Calculated properties

formula & space group & case & theory & remark & result \\
\hline
monoclinic Cu2Ta2O7 & C2 & - & GGA-PBE & doubtful & harmonic average of the effective mass of holes over crystal directions 4.164 m_e \\
orthorhombic ScPb2TaO6 & Pmm2 & - & mBJ & doubtful & harmonic average of the effective mass of holes over crystal directions 0.661 m_e \\
rhombohedral MgZn3S3Se & R3m & - & PBE+D3(BJ) & - & harmonic average of the effective mass of holes over crystal directions 0.387 m_e \\
PbSbS2Br & C2/m & +1% uniaxial strain along [100] & r²SCAN+rVV10 & - & harmonic average of the effective mass of holes over crystal directions 0.900 m_e; energy difference ΔE with respect to the unstrained lattice 0.344 meV/atom; longitudinal stress in uniaxial tension (+) or compression (−) 0.393 GPa \\